Computed values

When near-interface regular oxygen atom, a-Al₂O₃ on a-InGaZnO₄ (5.1 Å into the amorphous Al2O3 from interface 2, total charge +1, reaction: O-H → H on another O, sought towards the channel's middle) is calculated with r2SCAN + harmonic transition-state theory (remark: one path at one site in one model; only H's modes are counted, with one too many at the saddle; no tunnelling; not checked against measurements), the kinetic isotope effect on the reverse rate constant, kH/kD, at 125 °C is 2.2 and the kinetic isotope effect on the reverse rate constant, kH/kD, at 400 °C is 1.6.
We ran DFT-r2SCAN on Cu (fcc) sigma-3 (111)[1-10] symmetric tilt grain boundary containing Ru (one solute atom per 0.66 nm²) (remark: this method missed its lab check) and found that its segregation energy at the most stable site, relative to a substitutional site in bulk Cu (negative = favorable segregation) is 0.05 eV.
We ran HSE06+D3(BJ)//r2SCAN+rVV10 on a 6-atom In cluster on Si(111), with one H on each top Si atom (lowest form found, unreacted with the surface) (remark: the same calculation in r2SCAN+rVV10 missed its lab check; a larger cell may hold a lower, longer shape) and found that its energy released per atom on forming the adsorbed cluster from free gas-phase atoms (positive if exothermic) is 1.73 eV.
We ran rev-vdW-DF2 on SiH3N(CH3)2 adsorbed on Si-terminated IrSi(011) (axes b < a < c) precovered with 3.8 PF3 per nm² (1.57 nm² cell) and found that its net adsorbate charge (Bader partitioning of the electron density) is 0.08 e, its work-function difference between the surface with and without the adsorbate is -0.58 eV and its highest harmonic wavenumber of the adsorbate is 3093 cm⁻¹.
When surface decomposition of CH₃CH* to CH₂CH* + H* on the Al termination of Al₃Ti(110) is calculated with optB88-vdW//rev-vdW-DF2 (remark: not checked against measurements), the energy of reaction with all species adsorbed separately is 0.47 eV.
When N₂H₄ bound to hydroxylated monoclinic ZrO₂(-111), areal density of bridging OH 4.5/nm² (coverage 0.75 per nm², intact) is calculated with r2SCAN+rVV10, the surface preparation energy (distortion to the adsorption geometry) is 0.16 eV, the adsorbate distortion energy is 0.07 eV, the interaction energy between the distorted adsorbate and distorted surface is -1.63 eV, the change in nonlocal dispersion energy on adsorption is -0.23 eV, the ΔZPE_ads is 0.09 eV and the highest harmonic vibrational frequency of the adsorbate is 3540 cm⁻¹.
We ran r2SCAN+rVV10 on the band of the O-H stretch of hydrogen-bonded OH bonded to Si (the lower in wavenumber of 2 such; one mode per cell) at the reacting site after the step O-H* + HfCp(NMe2)3 → O-Hf(C5H5)(NMe2)2* + HNMe2 on α-cristobalite SiO₂(101) with a single-silanol density of 4.9 nm⁻² (1.6 nm² cell) (remark: such values missed their lab check in r2SCAN+rVV10; the product may have lower forms) and found that its band position (harmonic approximation) is 2596 cm⁻¹ and its harmonic wavenumber ν̃ of the deuterated analogue (D instead of H) is 1914 cm⁻¹.
When monoclinic ZrO₂, space group P21/c, with Ge on 3.12% and Ti on 3.12% of cation sites (stress-free, one quasi-random Zr30GeTiO64 cell) is calculated with DFT-PBEsol (remark: not checked against measurements), the shortest axis of the pseudocubic unit cell is 5.112 angstrom, the intermediate pseudo-cubic cell parameter is 5.176 angstrom and the long-axis lattice parameter of the pseudocubic cell is 5.304 angstrom.
We ran optB86b-vdW on monolayer H-MoSTe (S-Mo-Te from bottom to top) on monolayer WSe₂ with AbA CaC stacking (sites lettered from the bottom, anions in capitals, strained to a common lattice) (remark: not checked against measurements; sensitive to the choice of valence shells) and found that its stacking energy relative to AbA BcB is 9.67 meV per unit cell and its interlayer distance between facing atomic planes is 3.082 angstrom.
We ran HSE06 on r2SCAN+rVV10 geometries on polar orthorhombic ZrO₂ (No. 29) with Sr on 6.25% of cation sites, filling adjacent cation planes perpendicular to the b axis one after another, and compensating vacancies on 3.12% of O sites (stress-free, Zr30Sr2O62 cell, lowest unconstrained path found for polarization reversal in 32 formula units) (remark: not checked against measurements) and found that its polarization reversal barrier is 57.1 meV per formula unit.
We ran ωB97X-D3(BJ) on gaseous S2F2⁻ (doublet, anion of: disulfur difluoride) and found that its zero-point energy is 0.117 eV.
We ran ωB97M(2) with measured sublimation enthalpies on the reaction Rh(acac)(CO)2(g) + 3 N2H4(g) → Rh(s) + 4 CO(g) + 7/2 H2(g) + 3 N2(g) + 3 CH4(g) (acac: acetylacetonate) (remark: the same calculation in ωB97M-V missed its lab check) and found that its heat of reaction at 298 K (ΔH) is -2.91 eV.